DFT results

formula & symmetry & case & expt. & method & remark & result \\
\hline
MgZn4SeTe4 & Imm2 & - & - & PET-OMat-S (machine-learned potential) & - & lowest zone-center optical phonon frequency (negative if imaginary) 37.25 1/cm \\
CuPt-type As$_2$GaIn & - & (11-20) surface, 4.2 Å film & - & PW91 & - & ionization energy 5.20 eV \\
defect chalcopyrite Ga$_2$HgSe$_4$ & No. 82 & Sn$_{Ga}$ (site 2 of 2), 1 in 10 & - & DFT (PBEsol) & - & lattice constant a 5.731 Å; unit-cell edge length c 11.00 Å; mean distance between the dopant and its 4 nearest neighbours 2.706 Å; change in average atomic volume 1.229 % \\
Ge$_3$S$_2$Sn$_2$Te$_3$ & No. 8 & (010) surface, 6.2 Å film & - & HSE06@PBE & - & CBM depth below vacuum 3.98 eV \\
Cd$_2$O$_7$Zn$_5$ & No. 160 & N$_{O}$ (site 5 of 7), 4.76% N & - & r2SCAN meta-GGA & - & net magnetic moment of the simulation cell (spin only) 1 μB; max. atomic spin moment m$_s$ 0.341 μB \\
B$_2$NP & No. 160 & - & - & vdW-DF & doubtful: it includes the strain energy of another functional's geometry & E$_f$ -0.35 eV/atom \\
Ga$_4$Ni$_3$ & No. 12 & (001) surface, 9.3 Å film & - & vdW-DF-C09 & - & electronic density of states near the Fermi level (within about 0.2 eV) 0.528 states/eV per atom \\
anti-CdCl2-type Cs$_2$O & - & (11-20) surface, 4.1 Å film & Cs2O (R-3m): electron affinity 0.6 eV & HSE06@PBE & - & CBM depth below vacuum 1.14 eV \\
3C-SiC & F-43m & B substituting for C, 1 in 16 & - & DFT (PBEsol) & - & lattice constant a 4.379 Å; mean distance between the dopant and its 4 nearest neighbours 1.942 Å; change in average atomic volume 1.390 % \\
MoSSe & No. 187 & Sb$_{Mo}$ (next to 6 S), 1 in 8 & - & r2SCAN+D3(BJ) & doubtful & net magnetic moment of the simulation cell (spin only) 0.188 μB; max. atomic spin moment m$_s$ 0.041 μB \\
alpha-quartz BeF2 & P3121 & (0001) surface, 12.2 Å film & - & r2SCAN+D4 & doubtful: it includes the strain energy of another functional's geometry & surface energy per unit area 1.01 J/m2 \\
Z phase (CrNNb) & - & (100) surface, 7.5 Å film & - & DFT (PBEsol) & doubtful & average nearest-neighbour interatomic distance 1.997 Å; separation of the film's two opposite outermost atomic planes 6.212 Å; shortest interatomic contact 1.907 Å \\
As$_6$Ga$_3$In$_4$P & No. 160 & - & - & SevenNet-0 (machine-learned potential) & - & bulk modulus 49 GPa \\
O$_4$PaY & No. 141 & (110) surface, 3.8 Å film & - & DFT (PBEsol) & - & surface energy per unit area 1.14 J/m2 \\
CaO$_4$S & No. 216 & (110) surface, 12.0 Å film & - & PBE+D4 & - & CBM depth below vacuum 2.51 eV \\
PbSnS2 & P-1 & neutral S vacancy (next to 4 Pb and 2 Sn), 32-atom cell & - & DFT (PBEsol) & - & mean radial shift ⟨Δr⟩ of the defect's first neighbours (negative if inward) -0.086 Å; largest host-atom relaxation distance 0.133 Å \\
GaAl2As3 & I-4m2 & (100) surface, 4.0 Å film & - & DFT (PBEsol) & - & average nearest-neighbour interatomic distance 2.404 Å; separation of the film's two opposite outermost atomic planes 2.864 Å; shortest interatomic contact 2.398 Å \\
HfO$_8$Sn$_2$Zr & No. 82 & - & - & DFT (PBE) & - & E$_f$ -2.49 eV/atom \\
FePt2Ni4 & R-3m & - & - & EAM (force field) & - & lowest zone-center optical phonon frequency (negative if imaginary) 36.92 1/cm \\
Li2Mg & Cmcm & Pb substituting for Mg, 1 in 12 & - & DFT (PBEsol) & doubtful: it includes the strain energy of another functional's geometry & substitution energy E$_{sub}$ -1.15 eV \\
Ba2ZrRuO6 & C2/m & - & - & DFT (PBE) & - & electronic density of states near the Fermi level (within about 0.4 eV) 0.204 states/eV per atom; DOS spin polarization near E$_F$ -35.89 %; max. atomic spin moment m$_s$ 1.380 μB \\
galena (PbS) & No. 225 & (110) surface, 18.8 Å film & PbS (Fm-3m): ionisation energy 5 eV (photoemission threshold) & HSE06 hybrid DFT & - & ionization energy 4.48 eV \\
A-type Lu2O3 & P-3m1 & (0001) surface, 17.3 Å film & - & DFT (PBE) & - & ionization energy 6.59 eV \\
TaNbN & P31m & Cl substituting for N (site 2 of 2), 1 in 9 & - & DFT (PBEsol) & - & substitution energy E$_{sub}$ 5.76 eV \\
LaLuO$_8$Ta$_2$ & No. 5 & - & - & DFT (PBEsol) & - & lattice constant a 7.024 Å; lattice parameter b 11.06 Å; unit-cell edge length c 5.076 Å \\
Hf$_2$NiRu & No. 123 & (110) surface, 4.5 Å film & - & DFT (PBEsol) & - & calculated energy band gap 0.00 eV \\
Ge$_2$NbTi & No. 65 & - & - & r2SCAN meta-GGA & - & lattice constant a 3.648 Å; lattice parameter b 4.744 Å; unit-cell edge length c 7.583 Å \\
Br$_2$ITl$_3$ & No. 187 & (11-20) surface, 9.1 Å film & - & HSE03 & - & calculated E$_g$ (direct) 2.861 eV \\
Li$_3$O$_6$SbZn$_2$ & No. 12 & (010) surface, 9.2 Å film & - & PBE0@PBE & - & calculated energy band gap 4.82 eV \\
Al$_4$LaO$_{12}$Y$_3$ & No. 229 & - & - & PBE0+D3(BJ) & doubtful: it includes the strain energy of another functional's geometry & mixing energy relative to LaAlO$_3$ and YAlO$_3$ in the Pm-3m structure 3.827 meV atom⁻¹ \\
GeSi$_5$W$_3$ & No. 42 & V$_{W}^{×}$ (next to 3 Ge and 7 Si), 27-atom cell, from the pure elements & - & DFT (PBE) & - & energy of formation 2.48 eV \\
C$_2$HfSi & No. 156 & V$_{C}^{×}$ (site 4 of 6), 36-atom cell, from the pure elements & - & DFT (PBEsol) & - & energy of formation 1.53 eV \\